C2 Ca1 Ru2 (Fddd) | MACE-MPA-0 (machine-learned potential) (remark: without LO-TO splitting) | highest zone-center phonon 716 cm⁻¹